Crystal, System, Theory, Remark, Surface energy (mean of both faces) [J/m²], Energy relative to the bulk monoclinic (P21/c) phase [meV per cation], Energy of the crystal that it was cut from relative to the bulk monoclinic (P21/c) phase [meV per cation]
a free-standing (110) film of 8 cation layers cut from polar orthorhombic (Pca21) HfO2, "polar axis c, 2×1 cell, bare", one-shot HSE06 on r²SCAN+rVV10 orbitals and geometries, not checked against measurements, 1.7, 545.7, 71.9
"freestanding (110)-oriented Hf0.5Zr0.5O2 thin film 8 cation layers thick, cut from the ferroelectric orthorhombic Pca2_1 phase", "polar axis c, Hf and Zr in alternate planes, in-plane lattice relaxed, with areas as cut, bare", one-shot HSE06 on r²SCAN+rVV10 orbitals and geometries, not checked against measurements, 1.6, 518.5, 66.7